Q: What does r2SCAN+rVV10 give for a free-standing (110) film of 6 cation layers cut from tetragonal (P42/nmc) HfO2 (indexed on a 3.6 × 3.6 × 5.2 Å cell, at -1.5% biaxial strain, bare) (remark: this method missed its lab check; it may have no barrier to the lower form; only metastable)?
A: The Δd_1,2/d_bulk (cation layers counted from the surface, average of both surfaces) is 2.7 %, the Δd_2,3/d_bulk (cation layers counted from the surface, average of both surfaces) is 1.1 % and the Δd_3,4/d_bulk (cation layers counted from the surface, average of both surfaces) is 0.6 %.

Q: What does r2SCAN+rVV10//rev-vdW-DF2 give for O* on Mo(110) with 1.7 pre-adsorbed C6H6* per nm² (supercell area of 1.75 nm²) (remark: the same calculation in rev-vdW-DF2 missed its lab check on clean surfaces)?
A: The ΔE_form (ref. H2O(g) and H2(g)) is -1.97 eV.

Q: What does r2SCAN+rVV10//rev-vdW-DF2 give for CH2CHCHCH2O/Ir(211) (remark: the same calculation in rev-vdW-DF2 missed its lab check)?
A: The formation energy w.r.t. CH4(g) + H2O(g) + H2(g) is 2.18 eV.

Q: What does r2SCAN+rVV10//rev-vdW-DF2 give for OH on N-terminated ε-TaN(10-11) (remark: the same calculation in rev-vdW-DF2 missed its lab check)?
A: The ΔE_form (ref. H2O(g) and H2(g)) is -2.33 eV.

Task: estimate the r2SCAN-D4//ωB97X-D3(BJ) result for gaseous ZrH (name: zirconium monohydride) (remark: the doublet is spin-contaminated, so the true gap may differ much; a ground state's spin is unsure).
Answer: electronic energy difference E(doublet) − E(quartet) 0.24 eV

Q: What does PBEsol on HSE06 geometries give for a N_O center in HfZrO4 (HZO) (space group Pc) (polar orthorhombic phase, Hf and Zr in alternate (001) planes, charge +2, spin 1/2, on the O site with 2 Hf and 1 Zr at a mean 2.11 Å, about C1 symmetry, nucleus: Hf with 6 O at 1.99 to 2.29 Å and 1 N at 2.10 Å, 2.1 Å from the atom with the most spin)?
A: The Voronoi spin population of the atom is 0.004 electrons.

Q: What does LC-ωPBE-D3(BJ)/SMD//B3LYP-D4 give for the aqueous cleavage of the Si-O bond of SiF3-OSi(OH)3 (a cluster model of SiO2) by OH⁻ with N(CH3)4⁺ (3 further explicit waters, etchant at 1 mol/L, its parts already together, an alternative to the lowest path found, associative path) (remark: this method missed its lab check)?
A: The Δ‡G at 25 °C (greatest increase from the reactants or any preceding local minimum) is 67.2 kJ mol⁻¹.

Q: What does rev-vdW-DF2 with spin-orbit coupling give for a 3-layer stack of InSe in AbbA BaaB AbbA stacking (anion positions in capital letters, lowest atomic plane first) (remark: not checked against measurements)?
A: The layer 2 character of the conduction-band minimum (bottom layer = 1) is 36 % and the layer 3 character of the conduction-band minimum (bottom layer = 1) is 32 %.

Task: estimate the rev-vdW-DF2//r2SCAN+rVV10 result for the reaction Si-H* + BuSH → Si-SBu* + H2 (BuSH = butanethiol) on fully H-covered 4H-SiC(0001) with one adatom on each top Si site (surface cell area 0.98 nm²) (remark: r2SCAN+rVV10 missed its lab check on barriers; on the hexagonally stacked one of this polytype's two terraces).
Answer: surface reaction barrier starting from the adsorbed state 2.12 eV and ΔE‡ relative to the separated reactants 1.74 eV

Q: What does PBE0-D3(BJ) give for gaseous Zr(NHMe)4?
A: The shortest Zr-N bond length (center to ligand) is 2.043 angstrom, the longest zirconium-nitrogen distance from centre to ligand is 2.054 angstrom, the intrinsic atomic orbital (IAO) charge of the central Zr atom is 1.44 e and the Q_Bader of the central Zr is 2.43 e.

Task: estimate the RPBE on rescaled r2SCAN geometries result for an extra N atom in amorphous TaN (in one cell, at the highest saddle of the easiest endless path, with nearby atoms Ta 1.95, Ta 2.06, Ta 2.09 Å away, without zero-point energy) (remark: not checked against measurements; exchange with the host's own atoms wasn't searched, and may be easier; for H in metallic glasses such barriers are mostly above the measured ones; a learned potential made the glass).
Answer: permeability activation energy EΦ per atom referenced to N2(g) 2.00 eV and Ea for diffusion 3.15 eV

Q: What does r2SCAN+rVV10//rev-vdW-DF2 give for the reaction CHCCH* → CHCC* + H* on Co/Si-terminated CoSi2(110) (remark: not checked against measurements)?
A: The reaction energy for separately adsorbed reactants and products is -0.10 eV.